Crystal & Space group & System & Functional & Remark & Result \\
\hline
Ni3Sb & Pmmn & neutral Sb vacancy, Sb-rich & DFT (r2SCAN) & ends as Ni on Sb's site beside a vacancy of Ni & unrelaxed formation energy 2.99 eV \\
Sr6YAl(BO3)6 & R-3 & neutral Sr vacancy, Sr-rich & DFT (r2SCAN) & - & unrelaxed formation energy 11.04 eV; change of net moment 2 μB \\
V$_{4}$P$_{3}$ & Cmcm, No. 63 & Va$_{\mathrm{V}}^{0}$ center, 8f (0, 0.34, 0.53), under vanadium-rich growth conditions & DFT (r2SCAN) & - & unrelaxed formation energy 2.12 eV; change of net moment 1.8 μB \\
BaSr2MgSi2O8 & P-3m1 & neutral Mg vacancy, Mg-rich & DFT (r2SCAN) & - & unrelaxed formation energy 10.81 eV; change of net moment 1.9 μB \\
palmierite-type V$_{2}$Sr$_{3}$O$_{8}$ & - & Va$_{\mathrm{O}}^{0}$ center, 6c position, (x, y, z) = (0, 0, 0.32), oxygen-rich environment & DFT (r2SCAN) & - & unrelaxed formation energy 5.73 eV; change of net moment 0.0 μB \\
AlGaAg$_{2}$O$_{4}$ & P$\bar{3}$m1, No. 164 & Vac$_{\mathrm{O}}^{0}$ center, Wyckoff 2d, x = 1/3, y = 2/3, z = 0.08, oxygen-rich growth & DFT (r2SCAN) & - & unrelaxed formation energy 4.55 eV; change of net moment 0.0 μB \\
CrNdS$_{3}$ & Pnma, No. 62 & Vac$_{\mathrm{S}}^{0}$ center, 4c position, (x, y, z) = (0.48, 0.25, 0.11), sulfur-rich environment & DFT (r2SCAN) & - & unrelaxed formation energy 3.09 eV; change of net moment without 4f moments 0.0 μB \\
ScCu4Sn & F-43m & neutral Sn vacancy, Sn-rich & DFT (r2SCAN) & ends as Cu on Sn's site beside a vacancy of Cu & unrelaxed formation energy 1.04 eV; change of net moment 0.0 μB \\
CdAg$_{2}$SiSe$_{4}$ & I$\bar{4}$2m, No. 121 & Vac$_{\mathrm{Se}}^{0}$ center, selenium chemical potential at its upper limit & r2SCAN+rVV10 & - & unrelaxed formation energy 3.45 eV; change of net moment 0.0 μB \\
Bi2GeO5 & Cmc21 & neutral O vacancy, site 8b at 0.1 0.17 0.41, O-rich & DFT (r2SCAN) & - & unrelaxed formation energy 3.81 eV; change of net moment 0.0 μB \\
bcc Mo & - & Vac$_{\mathrm{Mo}}^{0}$ center, molybdenum chemical potential at its upper limit & DFT (r2SCAN) & - & unrelaxed formation energy 3.11 eV; change of net moment 0.0 μB \\
YAsSe & Pnma, No. 62 & Vac$_{\mathrm{As}}^{0}$ center, arsenic chemical potential at its upper limit & DFT (r2SCAN) & - & unrelaxed formation energy 1.61 eV; change of net moment 0.0 μB \\
SnAuTe & P2$_{1}$3, No. 198 & Vac$_{\mathrm{Te}}^{0}$ center, tellurium chemical potential at its upper limit & r2SCAN+rVV10 & - & unrelaxed formation energy 1.71 eV \\
WHoB$_{4}$ & Pbam, No. 55 & Vac$_{\mathrm{W}}^{0}$ center, tungsten chemical potential at its upper limit & DFT (r2SCAN) & - & unrelaxed formation energy 3.85 eV; change of net moment without 4f moments 0.0 μB \\
Fe6AlSi & P4/mmm & neutral Fe vacancy, site 1b at 0 0 0.5, Fe-rich & DFT (r2SCAN) & - & unrelaxed formation energy 1.69 eV; change of net moment -2 μB \\
TiHfN$_{2}$ & P4/mmm, No. 123 & Vac$_{\mathrm{Hf}}^{0}$ center, hafnium chemical potential at its upper limit & DFT (r2SCAN) & - & unrelaxed formation energy 3.86 eV; change of net moment 0.0 μB \\
Y$_{5}$Gd$_{3}$O$_{12}$ & P1, No. 1 & Vac$_{\mathrm{Gd}}^{0}$ center, under Gd-rich growth conditions, 1a site at x = 0.03, y = 0.75, z = 0.22 & DFT (r2SCAN) & - & unrelaxed formation energy 15.07 eV; change of net moment 6 μB \\
Al$_{8}$Fe$_{4}$Ho & I4/mmm, No. 139 & Vac$_{\mathrm{Al}}^{0}$ center, Wyckoff position 8i (0.34, 0, 0), Al-rich limit & DFT (r2SCAN) & - & unrelaxed formation energy 2.44 eV; change of net moment without 4f moments 1.3 μB \\
NiTi3S6 & R-3 & neutral Ti vacancy, site 3b at 0 0 0.5, Ti-rich & DFT (r2SCAN) & - & unrelaxed formation energy 5.06 eV \\
CaGe & Cmcm, No. 63 & Vac$_{\mathrm{Ge}}^{0}$ center, germanium chemical potential at its upper limit & DFT (r2SCAN) & - & unrelaxed formation energy 2.06 eV \\
InPd$_{5}$Se & P4/mmm, No. 123 & Vac$_{\mathrm{Pd}}^{0}$ center, Wyckoff position 4i (0, 0.5, 0.28), Pd-rich limit & DFT (r2SCAN) & - & unrelaxed formation energy 0.70 eV; change of net moment 0.0 μB \\
ZnMgO$_{2}$ & P3m1, No. 156 & Vac$_{\mathrm{O}}^{0}$ center, under O-rich growth conditions, 1a site at x = 0, y = 0, z = 0.61 & DFT (r2SCAN) & - & unrelaxed formation energy 4.96 eV; change of net moment 0.0 μB \\
α-Ti$_{4}$Bi$_{2}$O$_{11}$ & - & Vac$_{\mathrm{O}}^{0}$ center, 8f (0.18, 0.26, 0.72), under oxygen-rich growth conditions & DFT (r2SCAN) & - & unrelaxed formation energy 4.27 eV; change of net moment 0.0 μB \\
Ba$_{3}$SiO$_{5}$ & I4/mcm, No. 140 & Vac$_{\mathrm{O}}^{0}$ center, 16l site at (0.13, 0.63, 0.34), under O-rich conditions & DFT (r2SCAN) & - & unrelaxed formation energy 6.33 eV; change of net moment 0.0 μB \\
Ho$_{4}$DySm$_{3}$ & Pmn2$_{1}$, No. 31 & Vac$_{\mathrm{Sm}}^{0}$ center, under Sm-rich growth conditions, 2a site at x = 0, y = 0.13, z = 0 & DFT (r2SCAN) & - & unrelaxed formation energy 2.11 eV; change of net moment without 4f moments -2.3 μB \\
InSbSe2 & R-3m & neutral In vacancy, In-rich & r2SCAN+rVV10 & - & unrelaxed formation energy 0.37 eV \\
Ga$_{3}$ZnLa$_{4}$ & I4/mmm, No. 139 & Vac$_{\mathrm{La}}^{0}$ center, lanthanum chemical potential at its upper limit & DFT (r2SCAN) & - & unrelaxed formation energy 2.75 eV \\
Ga$_{4}$Ti$_{2}$Y & I4/mmm, No. 139 & Vac$_{\mathrm{Y}}^{0}$ center, yttrium chemical potential at its upper limit & DFT (r2SCAN) & - & unrelaxed formation energy 3.79 eV; change of net moment 0.0 μB \\
alpha-Bi$_{2}$Rh & - & Vac$_{\mathrm{Bi}}^{0}$ center, lattice site 4e, (x, y, z) = (0.35, 0.64, 0.13), at the Bi-rich chemical potential & DFT (r2SCAN) & - & unrelaxed formation energy 2.66 eV; change of net moment 0.0 μB \\
Fe$_{3}$P & I$\bar{4}$, No. 82 & Vac$_{\mathrm{Fe}}^{0}$ center, Wyckoff position 8g (0.01, 0.14, 0.25), Fe-rich limit & DFT (r2SCAN) & - & unrelaxed formation energy 1.02 eV; change of net moment -2 μB \\
tetragonal Mo$_{5}$Si$_{3}$ & - & Vac$_{\mathrm{Mo}}^{0}$ center, Mo-rich growth, Wyckoff site 4b at x = 0, y = 0.5, z = 0.25 & DFT (r2SCAN) & - & unrelaxed formation energy 1.98 eV; change of net moment 0.0 μB \\
Nb$_{5}$S$_{8}$ & P312, No. 149 & Vac$_{\mathrm{S}}^{0}$ center, 6l site at (0.33, 0.0, 0.56), under S-rich conditions & r2SCAN+rVV10 & - & unrelaxed formation energy 3.32 eV; change of net moment -0.4 μB \\